Simulation summary

LAK + Landauer transport run on C at the Σ9 (221)[1-10] symmetric tilt grain boundary in fcc Rh, interstitial, 1.15 solute atoms per nm² (remark: the same calculation in r2SCAN missed its lab check on pure metals' clean boundaries; may not be converged) finished: increase in resistance-area product over the clean boundary = 0.027 fΩ m², RA = 0.424 fΩ m², mean electron reflection probability = 49.1 %, Landauer conductance per unit cross-sectional area = 1.158 ×10¹⁵ S/m²
r2SCAN + Landauer transport run on fcc Cu asymmetric Σ75 grain boundary (3 -4 0)/(2 -11 10) (52.2°) with interstitial S, site no. 1 of 62 in order of increasing energy from a machine-learning potential, 1.04 solutes per nm² (remark: this method missed its lab check on pure metals' clean boundaries; the solute changed the boundary's structure) finished: increase in resistance-area product over the clean boundary = 0.111 fΩ m², RA = 0.307 fΩ m², mean electron reflection probability = 26.4 %, Landauer conductance per unit cross-sectional area = 0.8600 ×10¹⁵ S/m²
PBEsol + Landauer transport run on Si at the (11-23)[1-100] symmetric tilt grain boundary in hcp Ru, substituting for Ru, 3.63 solute atoms per nm² (remark: the same calculation in r2SCAN missed its lab check on pure metals' clean boundaries; the solute changed the boundary's structure; may not be converged) finished: increase in resistance-area product over the clean boundary = 0.172 fΩ m², RA = 0.820 fΩ m², mean electron reflection probability = 58.7 %, Landauer conductance per unit cross-sectional area = 0.7157 ×10¹⁵ S/m²
r2SCAN + Landauer transport run on silicon replacing ruthenium at a Σ9 (221)/[1-10] symmetrical tilt grain boundary in RuAl with the CsCl structure, solute coverage of 1.25 nm⁻² (remark: this method missed its lab check on pure metals' clean boundaries; may not be converged) finished: increase in resistance-area product over the clean boundary = 0.27 fΩ m², RA = 1.12 fΩ m², mean electron reflection probability = 60.7 %, Landauer conductance per unit cross-sectional area = 0.5416 ×10¹⁵ S/m²
LAK + Landauer transport run on Ta substituting for Al at the Σ5 (310)[001] symmetric tilt grain boundary in CsCl-type NiAl, 3.86 solute atoms per nm² (remark: the same calculation in r2SCAN missed its lab check on pure metals' clean boundaries; the solute changed the boundary's structure; may not be converged) finished: increase in resistance-area product over the clean boundary = 0.311 fΩ m², RA = 0.906 fΩ m², mean electron reflection probability = 47.5 %, Landauer conductance per unit cross-sectional area = 0.5243 ×10¹⁵ S/m²
r2SCAN + Landauer transport run on interstitial O at the asymmetric 40.5° grain boundary (5 -14 3)/(-5 -13 6) (Σ23) in bcc Mo, site ranked 17 of 86 from the most stable by a learned potential, 0.66 solute atoms per nm² (remark: this method missed its lab check on pure metals' clean boundaries) finished: increase in resistance-area product over the clean boundary = 0.047 fΩ m², RA = 0.975 fΩ m², electron reflection coefficient R (mean), (5 -14 3) side incidence = 54.6 %, electron reflection coefficient R (mean), (-5 -13 6) side incidence = 53.9 %, Landauer conductance per unit cross-sectional area = 0.5569 ×10¹⁵ S/m²
r2SCAN + Landauer transport run on interstitially H-doped Σ5 (210)[001] STGB in Al3Sc (AuCu3 type), solute coverage of 0.89 nm⁻² (remark: this method missed its lab check on pure metals' clean boundaries; may not be converged) finished: increase in resistance-area product over the clean boundary = 0.11 fΩ m², RA = 1.64 fΩ m², mean electron reflection probability = 48.6 %, Landauer conductance per unit cross-sectional area = 0.2960 ×10¹⁵ S/m²
PBEsol + Landauer transport run on N at the Σ11 (113)[1-10] symmetric tilt grain boundary in fcc Ir, interstitial, 1.17 solute atoms per nm² (remark: the same calculation in r2SCAN missed its lab check on pure metals' clean boundaries; may not be converged) finished: increase in resistance-area product over the clean boundary = 0.037 fΩ m², RA = 0.316 fΩ m², mean electron reflection probability = 39.3 %, Landauer conductance per unit cross-sectional area = 1.245 ×10¹⁵ S/m²